First-principles data

compound & space group & system & theory & remark & result \\
\hline
La$_2$Cu$_4$P$_3$ & I$\bar{4}$m2, tetragonal & - & HSE06 & - & density of states within about 0.2 eV of the Fermi level 0.334 states/eV per atom \\
SrZnF4 & I41/a & - & HSE06 & - & calculated band gap 7.56 eV \\
Hg3STe2 & C2 & C2 order with 48% unlike pairs & r²SCAN & doubtful & hole mass (harmonic mean over directions) 0.572 m_e \\
Fe$_3$Co$_2$ & P$\bar{3}$m1, trigonal & - & GGA-PBEsol & - & volume 12.2 Å³ per atom \\
C$_3$ClN & P2$_1$/m, monoclinic & P = 3 GPa & r2SCAN+D3(BJ) & - & volume 14.4 Å³ per atom \\
Pb4MgSe4Te & R3m & - & GGA-PBEsol & - & calculated band gap 0.25 eV \\
C10H12N2 & P21/c & at 0.5 GPa & r2SCAN+rVV10 & - & mean electron mass 1.32 electron masses \\
Ru4IrRhSi2 & P-4m2 & - & PET-OMat-S (machine-learned potential) & - & volume 14.0 Å³ per atom \\
Hf$_2$NbS$_5$Te & P3m1, trigonal & - & r2SCAN+rVV10 & - & volume 22.5 Å³ per atom \\
NbIrCoCu & F$\bar{4}$3m, cubic & - & r²SCAN & without LO-TO splitting & top optical phonon 221 cm⁻¹ \\
La$_3$AsS$_3$ & P2$_1$/m, monoclinic & - & GGA-PBEsol & without LO-TO splitting & top optical phonon 316 cm⁻¹ \\
Mg$_3$ZnPb$_2$S$_4$Se$_2$ & P1, triclinic & same cell size and shape as Mg$_3$ZnCd$_2$S$_4$Se$_2$ & GGA-PBEsol & - & mean distance to the nearest neighbour 2.437 Å; mean distance from the Pb site to its 4 nearest neighbours 2.872 Å \\